With r2SCAN+U, we obtain for monoclinic Pr₂NiZrO₆ in P2₁/c, no. 14 an electrons per atom (filled shells, O 2p) of 5.0 and a band centre from the valence band top (filled shells, O 2p) of -2.13 eV.